GFN1-xTB (tight binding) predicts that Sn7Ge in #121 (remark: doubtful) has a frequency of the lowest Γ-point optical mode (negative values denote imaginary frequencies) of -67.26 1/cm.